Calculated properties

Task: estimate the HSE06 hybrid DFT result for Ta2Mo3N5 in P-6m2.
Answer: ΔE_f -0.6 eV/atom

Task: estimate the r2SCAN meta-GGA result for Mg4Pt2GaSi in P-6m2.
Answer: ΔE_f -0.7 eV/atom

Q: What does MS1 give for Al1 Cu1 Mg1 in P-62m?
A: The ΔE_f is -0.2 eV/atom.

Q: What does rMS-RPBEl give for Mn6AlGaN2 in Fm-3m?
A: The ΔE_f is -0.2 eV/atom.

Task: estimate the DFT-LDA result for Ir1 Li1 Si1 Zr1 in F-43m.
Answer: ΔE_f -0.9 eV/atom

Q: What does RPA@r2SCAN give for beta-cristobalite silica in I-42d?
A: The ΔE_f is -3.0 eV/atom.
Measurements on SiO2 (α quartz, P3121) find a formation enthalpy of -911 kJ/mol (298.15 K).

Q: What does r2SCAN+SOC give for Au1 Nb1 in Cmme?
A: The ΔE_f is -0.2 eV/atom.

Q: What does r2SCAN meta-GGA give for Ag2HgSnS2Te2 in Fmm2?
A: The ΔE_f is -0.2 eV/atom.

Q: What does DFT-LDA give for Ag2 Au1 Ca1 Y2 in I4mm?
A: The ΔE_f is -0.6 eV/atom.

Q: What does r2SCAN+D4 give for Cs3RbAuI2Cl in Pm?
A: The ΔE_f is -1.6 eV/atom.

Q: What does PET-OMat-S (machine-learned potential) give for Ti1 V4 W1 in F-43m?
A: The ΔE_f is 0.0 eV/atom.

Q: What does GGA-PBEsol give for Al1 Cu2 La1 Mg1 in I-4m2?
A: The ΔE_f is -0.2 eV/atom.

Q: What does RPA@r2SCAN give for C2 Hf1 Mo3 N2 in P3m1?
A: The ΔE_f is -0.3 eV/atom.

Task: estimate the r2SCAN+rVV10 result for Al4 Co1 Ir2 in R-3m.
Answer: ΔE_f -0.8 eV/atom

Task: estimate the PET-MAD-S 1.6 (machine-learned potential) result for La1 Rh1 Sc1 Si2 in I-4m2.
Answer: ΔE_f -0.9 eV/atom

Task: estimate the GGA-PBEsol result for BaSnO3 (barium stannate) in R-3c.
Answer: ΔE_f -2.3 eV/atom

Q: What does MACE-MPA-0 (machine-learned potential) give for As1 Ba1 Be1 H1 in P3m1?
A: The ΔE_f is -0.7 eV/atom.

Q: What does SevenNet-0 (machine-learned potential) give for Ba1 F1 Ge1 Sc1 in P4/nmm?
A: The ΔE_f is -1.8 eV/atom.

Task: estimate the optB88-vdW result for Co1 La1 in R-3m.
Answer: ΔE_f -0.1 eV/atom

Q: What does vdW-DF3-opt1 give for NbCuZn in P-6m2?
A: The ΔE_f is 0.0 eV/atom.

Task: estimate the HSE06 hybrid DFT result for Ti4In3 in P6/mmm.
Answer: ΔE_f 0.0 eV/atom

Task: estimate the PET-OMat-S+D3(BJ) (machine-learned potential) result for Li1 Na2 Rb1 Se2 in P4mm.
Answer: ΔE_f -1.0 eV/atom

Q: What does DFT-LDA give for MgNa2SiSe4 in I-42m (remark: doubtful: it includes the strain energy of another functional's geometry)?
A: The ΔE_f is -0.8 eV/atom.

Q: What does r2SCAN meta-GGA give for Cd3 Ru2 Ti6 Zn1 in I4mm?
A: The ΔE_f is -0.3 eV/atom.